DFT results

PBEsol gives In$_2$Al$_2$PAsSb$_2$ in Amm2, #38 an isotropic aggregate V$_P$ of 4.479 km s⁻¹, an aggregate shear-wave velocity V$_S$ of 2.450 km s⁻¹ and a θ$_D$^el of 268.7 K.
PBEsol predicts that HgMg$_3$TeSe$_3$ in R3m, #160 has an isotropic aggregate V$_P$ of 3.688 km s⁻¹, an aggregate shear-wave velocity V$_S$ of 1.724 km s⁻¹ and a θ$_D$^el of 189.4 K.
r2SCAN gives In$_3$AlAsSb$_3$ in Cm, #8 an isotropic aggregate V$_P$ of 4.011 km s⁻¹, an aggregate shear-wave velocity V$_S$ of 2.237 km s⁻¹ and a θ$_D$^el of 233.9 K.
MACE-MPA-0 (machine-learned potential) predicts that SnRuMnTi in F$\bar{4}$3m, #216 has an isotropic aggregate V$_P$ of 5.670 km s⁻¹, an aggregate shear-wave velocity V$_S$ of 3.144 km s⁻¹ and a θ$_D$^el of 420.4 K.
r2SCAN gives Cu$_2$AgCo$_3$ in Pm, #6 an isotropic aggregate V$_P$ of 4.829 km s⁻¹, an aggregate shear-wave velocity V$_S$ of 2.171 km s⁻¹ and a θ$_D$^el of 316.6 K.
PBEsol gives TiScLa$_2$O$_6$ in P2$_1$/c, #14 an isotropic aggregate V$_P$ of 6.659 km s⁻¹, an aggregate shear-wave velocity V$_S$ of 3.472 km s⁻¹ and a θ$_D$^el of 497.2 K.
PBEsol gives Pb$_3$SnRu$_2$ in Fmm2, #42 an isotropic aggregate V$_P$ of 3.809 km s⁻¹, an aggregate shear-wave velocity V$_S$ of 2.025 km s⁻¹ and a θ$_D$^el of 245.1 K.
HSE12s gives Zn$_2$SiGeP$_4$ in I$\bar{4}$, #82 an isotropic aggregate V$_P$ of 6.608 km s⁻¹, an aggregate shear-wave velocity V$_S$ of 3.879 km s⁻¹ and a θ$_D$^el of 474.7 K.
SevenNet-l3i5 (machine-learned potential) gives K2NaCuF6 in Fm-3m (remark: not the ground state) an isotropic aggregate V$_P$ of 4.923 km s⁻¹, an aggregate shear-wave velocity V$_S$ of 2.712 km s⁻¹ and a θ$_D$^el of 368.1 K.
HSE06 gives ZnMgSc$_6$O$_2$ in Fm$\bar{3}$m, #225 an isotropic aggregate V$_P$ of 7.287 km s⁻¹, an aggregate shear-wave velocity V$_S$ of 4.510 km s⁻¹ and a θ$_D$^el of 573.5 K.
PBEsol predicts that BiZnK$_2$Cs$_2$Sb in R3m, #160 has an isotropic aggregate V$_P$ of 2.233 km s⁻¹, an aggregate shear-wave velocity V$_S$ of 1.236 km s⁻¹ and a θ$_D$^el of 113.8 K.
PBEsol gives Ga$_6$NiCo$_5$ in Cmmm, #65 an isotropic aggregate V$_P$ of 5.369 km s⁻¹, an aggregate shear-wave velocity V$_S$ of 2.437 km s⁻¹ and a θ$_D$^el of 361.8 K.
PET-OMat-S (machine-learned potential) gives GaAl$_5$Si$_6$P$_6$ in Cm, #8 an isotropic aggregate V$_P$ of 7.781 km s⁻¹, an aggregate shear-wave velocity V$_S$ of 4.529 km s⁻¹ and a θ$_D$^el of 544.0 K.
PBEsol gives Cu$_4$Pt$_2$Co in Immm, #71 an isotropic aggregate V$_P$ of 4.705 km s⁻¹, an aggregate shear-wave velocity V$_S$ of 2.259 km s⁻¹ and a θ$_D$^el of 326.4 K.
MACE-MPA-0 (machine-learned potential) gives PdSe$_2$ in Pa$\bar{3}$, #205 an isotropic aggregate V$_P$ of 3.752 km s⁻¹, an aggregate shear-wave velocity V$_S$ of 1.856 km s⁻¹ and a θ$_D$^el of 226.9 K.
PBEsol predicts that PtCo in I4$_1$/amd, #141 has an isotropic aggregate V$_P$ of 4.878 km s⁻¹, an aggregate shear-wave velocity V$_S$ of 2.498 km s⁻¹ and a θ$_D$^el of 354.6 K.
r2SCAN predicts that BeTe in F-43m has an isotropic aggregate V$_P$ of 4.815 km s⁻¹, an aggregate shear-wave velocity V$_S$ of 2.918 km s⁻¹ and a θ$_D$^el of 339.5 K.
PBEsol gives FeTiTa in Imma, #74 an isotropic aggregate V$_P$ of 5.303 km s⁻¹, an aggregate shear-wave velocity V$_S$ of 2.716 km s⁻¹ and a θ$_D$^el of 372.6 K.
MACE-MPA-0 (machine-learned potential) predicts that InCuCoSc in F$\bar{4}$3m, #216 has an isotropic aggregate V$_P$ of 4.685 km s⁻¹, an aggregate shear-wave velocity V$_S$ of 2.379 km s⁻¹ and a θ$_D$^el of 316.7 K.
PET-OMat-S (machine-learned potential) predicts that SnGeSi$_7$C$_3$ in Cm, #8 has an isotropic aggregate V$_P$ of 7.073 km s⁻¹, an aggregate shear-wave velocity V$_S$ of 4.023 km s⁻¹ and a θ$_D$^el of 529.0 K.
PBEsol gives ordered Ti$_4$Al$_{2.5}$Ga$_{0.5}$ in Immm, #71 an isotropic aggregate V$_P$ of 7.606 km s⁻¹, an aggregate shear-wave velocity V$_S$ of 4.727 km s⁻¹ and a θ$_D$^el of 618.7 K.
PET-OMat-S+D3(BJ) (machine-learned potential) predicts that In4Al4PNAs6 in I-42m has an isotropic aggregate V$_P$ of 4.897 km s⁻¹, an aggregate shear-wave velocity V$_S$ of 2.634 km s⁻¹ and a θ$_D$^el of 306.3 K.
MACE-MPA-0 (machine-learned potential) gives GaAl$_3$InBP$_6$ in Cm, #8 an isotropic aggregate V$_P$ of 6.667 km s⁻¹, an aggregate shear-wave velocity V$_S$ of 3.544 km s⁻¹ and a θ$_D$^el of 433.0 K.
r2SCAN predicts that In$_3$Al$_3$P$_2$As$_3$Sb in Pmm2, #25 has an isotropic aggregate V$_P$ of 5.044 km s⁻¹, an aggregate shear-wave velocity V$_S$ of 2.827 km s⁻¹ and a θ$_D$^el of 317.9 K.